At the PBEsol+D3(BJ) level, Ga4TeSe2S in P3m1 shows a calculated band gap of 0.47 eV.
According to DFT-PBEsol, Pd2Au2Sn intermetallic in P3m1 has a calculated band gap of 0.00 eV.
According to hybrid DFT (HSE06), the vanadium molybdenum nitride VMoN2 in P-6m2 has a calculated band gap of 0.00 eV.
At the hybrid DFT (HSE06) level, SnGeSeTe in Pmmm shows a calculated band gap of 0.00 eV.